the saddle point for the gas-phase SiCl(CH3)3 + PH3 → CH3Si(CH3)2PH2 + HCl protonolysis reaction (step 1 of the 2-step singlet mechanism) was studied in ωB97X-D3(BJ), where its silicon–chlorine distance for the bond that the reaction cleaves equals 2.34 Å, its bond order (Mayer) of the Si–Cl bond broken on going from reactants to products equals 0.72, its hydrogen–phosphorus distance for the bond that the reaction cleaves equals 1.40 Å, its bond order (Mayer) of the H–P bond broken on going from reactants to products equals 0.96, its Si-P bond distance (bond that forms during the reaction) equals 2.54 Å and its bond order (Mayer) of the Si–P bond formed on going from reactants to products equals 0.53.
the reactant complex (RC) for the ligand-exchange reaction SnCl2 + SiH(CH3)3 → SnHCl + SiCl(CH3)3 in the gas phase (spin multiplicity 1) was studied in ωB97X-D3(BJ), where its Si-Cl bond distance (bond that forms during the reaction) equals 3.74 Å and its bond order (Mayer) of the Si–Cl bond formed on going from reactants to products equals 0.00.
the reactant complex of the gas-phase ligand exchange Ni(tmeda)Cl2 + SiH2I2 → Ni(tmeda)ClI + SiH2ClI (triplet; tmeda: tetramethylethylenediamine) was studied in ωB97X-V, where its Si-Cl bond distance (bond that forms during the reaction) equals 3.37 Å and its bond order (Mayer) of the Si–Cl bond formed on going from reactants to products equals 0.08.
Within ωB97X-D3(BJ), the transition state of the gas-phase ligand metathesis of RhHCl2 with SiH4 yielding RhH2Cl and SiH3Cl (triplet pathway) is found to have a forming Si–Cl bond length of 2.41 Å and a MBO(Si···Cl) for the bond being formed of 0.58.